Computed values

AM05 predicts that γ-CuTi has a density of states N(E) averaged over approximately EF ± 0.2 eV of 0.598 states/eV per atom and a Fermi velocity averaged over the Fermi surface of 3.960 10⁵ m/s.
LDA predicts that YC₂ in P6/mmm, no. 191 (on the lattice of YB2) (remark: doubtful) has a Fermi velocity averaged over the Fermi surface of 6.416 10⁵ m/s.
When AlAs (F-43m) is measured, the longitudinal speed of sound is 5.7 km/s (approximate, derived from GaAs/AlAs superlattice line frequencies with elastic model, along growth axis, Raman folded acoustic phonons) and the Debye temperature is 417 K (sphalerite). PBEsol gives AlAs an aggregate compressional wave velocity VP of 5.815 km/s, a vt (polycrystal) of 3.267 km/s and a Debye temperature from elastic constants of 381.0 K.
Measurements on Na (Im-3m) find a bulk modulus of 6.4 GPa (bcc). PBEsol predicts that Na in Im-3m, no. 229 has a compression modulus of 8 GPa.